Computed values

r2SCAN run on α-beryllium monoxide, complex formed by the oxygen vacancy and the oxygen vacancy, net charge -2 e (remark: such values missed their lab check, which had only other elements; functionals differ on Be's initial-state shifts) finished: initial-state Be 1s binding-energy shift from the perfect crystal (one atom 0.9 Å from the defect's centre) = -2.36 eV, initial-state Be 1s binding-energy shift from the perfect crystal (one atom 1.2 Å from the defect's centre) = -2.13 eV, initial-state Be 1s binding-energy shift from the perfect crystal (mean over 2 atoms 2.0 Å from the defect's centre) = -0.75 eV, initial-state Be 1s binding-energy shift from the perfect crystal (mean over 2 atoms 2.6 Å from the defect's centre) = -1.01 eV, initial-state Be 1s binding-energy shift from the perfect crystal (one atom 2.8 Å from the defect's centre) = -1.73 eV, initial-state Be 1s binding-energy shift from the perfect crystal (one atom 3.3 Å from the defect's centre) = -1.79 eV